Compound  System  Theory  Remark  Thermochemical threshold at 0 K [eV]
gas-phase dissociative ionization e⁻ + Zn(allyl)Cl → ZnCl + allyl⁺ + 2 e⁻  -  PBE0-D3(BJ)//ωB97X-D3(BJ)  not checked against measurements  10.54
gas-phase dissociative ionization e⁻ + GeH2(py) → GeH2 + pyridine⁺ + 2 e⁻  py: pyridine  CCSD(T)//ωB97X-D3(BJ)  not checked against measurements  10.25
gas-phase dissociative ionization e⁻ + WCl5(SMe2) → WCl4(SMe2)⁺ + Cl + 2 e⁻  -  PBE0-D3(BJ)//ωB97X-D3(BJ)  not checked against measurements  10.09
gas-phase dissociative ionization e⁻ + InH3(NMe3) → InH3⁺ (as loosely held pieces) + NMe3 + 2 e⁻  -  PBE0-D3(BJ)//ωB97X-D3(BJ)  not checked against measurements  10.35
GaFI⁻ formation by electron attachment to gas-phase GaF2I with loss of a neutral fluorine atom  -  ωB97M-V//ωB97X-D3(BJ)  not checked against measurements  1.92
the gas-phase dissociative electron attachment e⁻ + SnMe2(NH2) → SnMe2⁻ + NH2  -  B2GP-PLYP-D3(BJ)//ωB97X-D3(BJ)  not checked against measurements  1.35
gas-phase dissociative ionization e⁻ + CF3OCF=CF2 → CF2CFO + CF3⁺ + 2 e⁻  parent molecule: perfluoro(methyl vinyl ether)  ωB97M-V//ωB97X-D3(BJ)  -  11.32
SnF3⁻ formation by electron attachment to gas-phase SnF3Cl with loss of a neutral chlorine atom  -  CCSD(T)//ωB97X-D3(BJ)  not checked against measurements  -0.55
gas-phase dissociative ionization e⁻ + GaMe2(CF3) → GaMe(CF3) + CH3⁺ + 2 e⁻  -  B2GP-PLYP-D3(BJ)//ωB97X-D3(BJ)  not checked against measurements  13.00
gas-phase dissociative ionization e⁻ + LaCl2(SMe) → LaCl2 + SMe⁺ + 2 e⁻  -  ωB97M-V//ωB97X-D3(BJ)  not checked against measurements  12.99
gas-phase dissociative ionization e⁻ + Ti(NMe2) → Ti⁺ + NMe2 + 2 e⁻  -  r2SCAN-D4//ωB97X-D3(BJ)  not checked against measurements; a ground state's spin is unsure  9.59
electron ionization of gaseous Co(CO)(NO)(PF3) with neutral loss of Co(NO)(PF3) to leave CO⁺ and 2 free electrons  -  PBE0-D3(BJ)//ωB97X-D3(BJ)  not checked against measurements  15.57
appearance of Cl⁺ from gaseous GeCl3(NH2) under electron impact (co-products: GeCl2(NH2) + 2 e⁻)  -  r2SCAN-D4//ωB97X-D3(BJ)  not checked against measurements  16.77
gas-phase dissociative electron attachment e⁻ + SnCl(OMe) → Sn(OMe)⁻ + Cl  -  ωB97M-V//ωB97X-D3(BJ)  not checked against measurements  3.29
the gas-phase dissociative electron attachment e⁻ + SnMe2Br → SnMeBr + CH3⁻  -  B2GP-PLYP-D3(BJ)//ωB97X-D3(BJ)  not checked against measurements  1.33
appearance of F⁺ from gaseous ZrF4(NH3) under electron impact (co-products: ZrF3(NH3) + 2 e⁻)  -  PBE0-D3(BJ)//ωB97X-D3(BJ)  not checked against measurements  24.04
polar dissociation of an isolated RuCl3(NH2) molecule to RuCl2(NH2)⁺ and Cl⁻ by electron impact  -  CCSD(T)//ωB97X-D3(BJ)  not checked against measurements; some of this molecule's thresholds have a large triples correction  7.73
gas-phase dissociative electron attachment e⁻ + VCl3(NMe2) → VCl2(NMe2) + Cl⁻  -  PBE0-D3(BJ)//ωB97X-D3(BJ)  not checked against measurements  -0.10
the gas-phase dissociative ionization e⁻ + ZnHEt → ZnEt⁺ + H + 2 e⁻  -  B2GP-PLYP-D3(BJ)//ωB97X-D3(BJ)  not checked against measurements  10.14
gas-phase dissociative ionization e⁻ + BMe2(OH) → BMe(OH)⁺ + CH3 + 2 e⁻  -  r2SCAN-D4//ωB97X-D3(BJ)  not checked against measurements  10.37
gas-phase dissociative ionization e⁻ + GeH3(iPr) → GeH2(iPr)⁺ + H + 2 e⁻  -  ωB97M-V//ωB97X-D3(BJ)  not checked against measurements  10.58
appearance of H⁺ from gaseous CdH2 under electron impact (co-products: CdH + 2 e⁻)  -  PBE0-D3(BJ)//ωB97X-D3(BJ)  not checked against measurements  16.56
EI fragmentation BI + e⁻ → I⁺ + B + 2e⁻ in the gas phase  -  ωB97M-V//ωB97X-D3(BJ)  not checked against measurements  13.68
gas-phase dissociative ionization e⁻ + nPrSH → nPr⁺ (rearranged) + SH + 2 e⁻  parent molecule: 1-propanethiol  PBE0-D3(BJ)//ωB97X-D3(BJ)  not checked against measurements  10.28